Formula & Symmetry & Case & Theory & Optical absorption threshold at 10 per micron [eV] & Reflectivity at 589 nm [%] & Optical constant n at 589 nm & Extinction coefficient at 589 nm & Optical constant n at 193 nm & Extinction coefficient at 193 nm & experiment \\
\hline
NiN4H6O4 & C2/m & at 4 GPa & GAM & 2.252 & 20.69 & 2.631 & 0.292 & 1.365 & 0.052 & - \\
AlCu₂InSe₄ & C2 & - & r2SCAN & 1.909 & 31.44 & 3.303 & 0.868 & 2.539 & 1.865 & - \\
ordered Cd₀.₇₅Hg₀.₂₅S & Amm2 & (010)-plane biaxial strain: +0.75% & v2-sregTM & 2.435 & 20.91 & 2.639 & 0.325 & 2.209 & 1.514 & - \\
O₆PbSn₂Sr & I-42m & - & MN15-L & 4.361 & 13.53 & 2.164 & 0.000 & 2.016 & 1.010 & - \\
YbBO3 & R-3c & - & TASK & 8.426 & 6.361 & 1.675 & 0.000 & 1.844 & 0.000 & YbBO3 (phase not stated): refractive index = 1.812 (at 589 nm, middle principal value) \\
O₆Sc₂SnZn & R3 & - & HSE06 & 5.856 & 10.13 & 1.934 & 0.000 & 2.490 & 0.287 & - \\
nickel germanate & Fd-3m & at a pressure of 2.5 GPa & HSE06 & 5.284 & 10.03 & 1.927 & 0.000 & 2.125 & 0.484 & - \\
CrSn2O6 & P42/mnm & - & LAK & 1.418 & 9.880 & 1.850 & 0.299 & 1.805 & 1.086 & - \\
HfS₃Se₅Sn₃ & P3m1 & (0001)-plane biaxial strain: -2% & r2SCAN+rVV10 & 2.140 & 33.15 & 3.662 & 0.422 & 2.286 & 2.427 & - \\
InSnO3 & P-31m & -0.8% biaxial strain in the (0001) plane & HSE06 & 3.748 & 11.61 & 2.034 & 0.000 & 1.766 & 0.856 & - \\
Al₂NP & R3m & - & AK13 & 3.473 & 20.07 & 2.623 & 0.011 & 2.633 & 2.169 & - \\
Al₆GaN₈Sc & P3m1 & +1.2% uniaxial deformation along [0001] & HSE06 & 5.035 & 12.94 & 2.123 & 0.000 & 2.604 & 0.528 & - \\